{"compound": "Y3ZrIr8", "space_group": "Cm", "system": "neutral Ir vacancy (site 2 of 4), 36-site supercell, all Δμ = 0 relative to the elemental phases", "method": "MS-PBEl", "remark": "doubtful: it includes the strain energy of another functional's geometry", "defect formation energy [eV]": 2.55}
{"compound": "Zr5S2", "space_group": "P-1", "system": "neutral Zr vacancy (3-fold site), 28-atom host supercell, S-rich regime", "method": "HSE06", "remark": "doubtful: it includes the strain energy of another functional's geometry", "defect formation energy [eV]": 1.15}
{"compound": "TaWSe3Te", "space_group": "Imm2", "system": "neutral antisite Te on the Se sublattice (site 2 of 3), 24-site supercell, all Δμ = 0 relative to the elemental phases", "method": "HSE06", "remark": "doubtful: it includes the strain energy of another functional's geometry", "defect formation energy [eV]": 0.73}
{"compound": "Y6BiP2Te3", "space_group": "P-1", "system": "neutral H in an interstitial position, 36-site supercell, all Δμ = 0 relative to the elemental phases", "method": "r2SCAN", "defect formation energy [eV]": 0.07}
{"compound": "AgCuAl3", "space_group": "I4mm", "system": "neutral Ag vacancy, 45-site supercell, all Δμ = 0 relative to the elemental phases", "method": "MACE-MPA-0 (machine-learned potential)", "defect formation energy [eV]": 0.33}
{"compound": "CrCo2Ge", "space_group": "Fm-3m", "system": "neutral Co vacancy, 32-site supercell, all Δμ = 0 relative to the elemental phases", "method": "PBEsol", "defect formation energy [eV]": 0.61}
{"compound": "Ba3MgLa3Se8", "space_group": "R-3m", "system": "neutral La vacancy, 30-site supercell, all Δμ = 0 relative to the elemental phases", "method": "vdW-DF-cx", "remark": "doubtful: it includes the strain energy of another functional's geometry", "defect formation energy [eV]": 4.97}
{"compound": "Mg2In3", "space_group": "R-3m", "system": "neutral In vacancy (next to 9 In and 3 Mg), 35-atom host supercell, In-rich regime", "method": "r2SCAN", "defect formation energy [eV]": 0.49}
{"compound": "Sr2Pd3InSn4", "space_group": "P-4m2", "system": "neutral In interstitial, 30-atom cell, from the pure elements", "method": "HSE06", "remark": "doubtful: it includes the strain energy of another functional's geometry", "defect formation energy [eV]": 0.67}
{"compound": "Sc5Al3", "space_group": "P4/mmm", "system": "neutral He in an interstitial position, 32-atom host supercell, Sc-rich regime", "method": "mBEEF", "remark": "doubtful: it includes the strain energy of another functional's geometry", "defect formation energy [eV]": 1.91}
{"compound": "ordered Si0.5Ge0.25Sn0.25", "space_group": "Imm2", "system": "neutral Si vacancy (next to 1 Ge, 1 Si and 2 Sn), 32-site supercell, all Δμ = 0 relative to the elemental phases", "method": "PBEsol", "defect formation energy [eV]": 1.37}
{"compound": "AuCoO2", "space_group": "P63/mmc", "system": "neutral H in an interstitial position, 32-site supercell, all Δμ = 0 relative to the elemental phases", "method": "LAK", "remark": "doubtful: it includes the strain energy of another functional's geometry", "defect formation energy [eV]": 1.55}